ScHBrCl (space group P6₃mc) by r2SCAN+rVV10 shifted to the HSE06 gap => threshold energy for direct absorption of 1 per micrometer 3.95 eV, calculated absorption onset relative to the band gap 0.10 eV, threshold energy for direct absorption of 10 per micrometer 4.03 eV, direct absorption coefficient at 589 nm 0.00 per μm, ideal solar conversion efficiency of a 0.5 micron thick PV cell without phonon-assisted absorption 0.0 %